At the r²SCAN level, β-Ga2O3 (C2/m) with Nb on 1.67% of the Ga sites (6.3×10²⁰ cm⁻³) (periodic array of neutral dopants, site beside 6 O, at the undoped r2SCAN lattice, site symmetry m, no spin-orbit coupling) (remark: not checked against measurements; dopant states pin the Fermi level, so the carrier count is an estimate) shows an average minority-spin Nb d-level energy in the conduction band above the valence-band edge of 4.56 eV, a bottom of the minority-spin Nb d level in the conduction band above the valence band edge of 4.29 eV, a top of the minority-spin Nb d-derived conduction-band states, measured from the valence band maximum of 4.93 eV, a filling of the minority-spin CB level with Nb d character of 0.0 % and a localisation on Nb of the minority-spin Nb d level resonant in the conduction band of 64 %.
According to TASK on r2SCAN geometries, MgZnO2 (Pmc21) with Nb on 12.5% of the Mg sites (2.6×10²¹ cm⁻³) (ordered alloy, periodic array of neutral dopants, at the undoped r2SCAN lattice, no spin-orbit coupling) (remark: not checked against measurements) has an average minority-spin Nb d-level energy in the conduction band above the valence-band edge of 6.82 eV, a bottom of the minority-spin Nb d level in the conduction band above the valence band edge of 6.11 eV, a top of the minority-spin Nb d-derived conduction-band states, measured from the valence band maximum of 8.43 eV, a filling of the minority-spin CB level with Nb d character of 0.0 % and a localisation on Nb of the minority-spin Nb d level resonant in the conduction band of 61 %.